Calculated properties

V6O7F5 (P1) by HSE06 -> sizes of the largest moments within atomic spheres (V) 1.53 μB
MgFeTiO$_{4}$ (No. 76) by HSE06 -> sizes of the largest moments within atomic spheres (Fe) 3.45 μB
Rb$_{3}$Cu$_{2}$NiBr$_{8}$ (No. 11) by HSE06 -> sizes of the largest moments within atomic spheres (Ni) 1.62 μB, sizes of the largest moments within atomic spheres (Cu) 0.28 μB
Rb$_{2}$Li$_{2}$RhO$_{4}$ (No. 12) by HSE06 -> sizes of the largest moments within atomic spheres (Rh) 0.60 μB